Computed values

When AlSb(110) (F-43m) grown on As2Te3(201) (C2/m) is calculated with r²SCAN+rVV10 with HSE06 band edges, the valence band offset of AlSb with respect to As2Te3 is 0.343 eV and the conduction band offset of AlSb with respect to As2Te3 is 1.23 eV. When I-42d CuAlSe2(110) on P-4m2 AlInP2(100) [zincblende (110)] is calculated with r²SCAN+rVV10 with HSE06 band edges, the valence band offset of CuAlSe2 with respect to AlInP2 is -0.110 eV and the conduction band offset of CuAlSe2 with respect to AlInP2 is 0.0132 eV.